{"formula": "HfTaS2Se2", "sg": "P3m1", "case": "Cl substituting for S (next to 3 Hf), 1 in 8", "xc": "rVV10", "ΔE_sub [eV]": 0.01}
{"formula": "Mo3TiC2N2", "sg": "P3m1", "case": "point defect B(C) (next to 3 Mo and 3 Ti), 1 out of 8", "xc": "hybrid DFT (HSE06)", "remark": "doubtful: it includes the strain energy of another functional's geometry", "ΔE_sub [eV]": 0.80}
{"formula": "CoPtNi3Al5", "sg": "P4mm", "case": "Hg substituting for Al (site 5 of 5), 1 in 20", "xc": "rVV10", "remark": "doubtful: it includes the strain energy of another functional's geometry", "ΔE_sub [eV]": 2.40}
{"formula": "MoSi2-type Au2Al", "sg": "I4/mmm", "case": "Ge substituting for Al, 1 in 16", "xc": "hybrid DFT (HSE06)", "ΔE_sub [eV]": 1.59}
{"formula": "Ir2Mo5Nb", "sg": "P-4m2", "case": "point defect Fe(Mo) (site 1 of 2), 1 out of 20", "xc": "DFT (r2SCAN)", "ΔE_sub [eV]": 0.33}
{"formula": "InIr4Ca2Ge3", "sg": "C222", "case": "point defect Pt(Ir) (site 1 of 3), 1 out of 12", "xc": "DFT (PBEsol)", "ΔE_sub [eV]": -0.33}
{"formula": "MoTaAs2", "sg": "P-3m1", "case": "point defect Ti(Mo), 1 out of 9", "xc": "r²SCAN+SOC", "remark": "doubtful: it includes the strain energy of another functional's geometry", "ΔE_sub [eV]": -1.88}
{"formula": "CV2", "sg": "P-3m1", "case": "point defect Sn(V), 1 out of 18", "xc": "vdW-DF-cx", "remark": "doubtful: it includes the strain energy of another functional's geometry", "ΔE_sub [eV]": 3.34}
{"formula": "Zn2Cd2Se3Te", "sg": "R3m", "case": "point defect In(Cd) (site 1 of 2), 1 out of 8", "xc": "rev-vdW-DF2", "remark": "doubtful: it includes the strain energy of another functional's geometry", "ΔE_sub [eV]": 0.72}
{"formula": "Sr2CaNAs", "sg": "Imma", "case": "Bi substituting for As, 1 in 8", "xc": "SevenNet-l3i5+D3(BJ) (machine-learned potential)", "ΔE_sub [eV]": 0.38}
{"formula": "ZnRhTi", "sg": "P-3m1", "case": "point defect Hf(Ti), 1 out of 12", "xc": "DFT (r2SCAN)", "ΔE_sub [eV]": 0.06}
{"formula": "zircon-type VGdO4", "case": "point defect Eu(Gd), 1 out of 6", "xc": "DFT (PBEsol)", "ΔE_sub [eV]": 1.65}
{"formula": "ordered BeSe0.5Te0.5", "sg": "I-42d", "case": "point defect Bi(Te), 1 out of 16", "xc": "DFT (LDA)", "remark": "doubtful: it includes the strain energy of another functional's geometry", "ΔE_sub [eV]": 2.63}
{"formula": "stannite SnHgCu2S4", "case": "point defect Mg(Cu), 1 out of 8", "xc": "DFT (r2SCAN)", "ΔE_sub [eV]": -1.50}
{"formula": "FeSr4SbO8", "sg": "Cmmm", "case": "point defect N(O) (next to 1 Fe), 1 out of 16", "xc": "hybrid DFT (HSE06)", "remark": "not the ground state", "ΔE_sub [eV]": 4.98}
{"formula": "MnRb2Br4", "sg": "I4/mmm", "case": "point defect Ba(Rb), 1 out of 8", "xc": "vdW-DF-C09", "remark": "doubtful: it includes the strain energy of another functional's geometry", "ΔE_sub [eV]": -0.52}